Simulation summary

SiMe3F adsorbed on amorphous Al2O3 with 7.2 OH per nm², 0.90 intact molecules per nm²
functional: r2SCAN+rVV10
remark: one small patch, and a learned potential made the glass; the surface is metastable, as it has a lower form
shortest bond from adsorbate F to surface Al: 1.98 Å
largest change in Si-F bond length on adsorption: 0.057 Å
largest change in Si-C bond length on adsorption: -0.016 Å

CH$_3$F adsorbed on RhAl(110) exposing both Al and Rh atoms
functional: rev-vdW-DF2
shortest F–Al bond length between adsorbate and surface: 2.30 Å
r$_{max}$(C–H), adsorbate-internal bonds: 1.10 Å
C–F bond distance in the adsorbate: 1.43 Å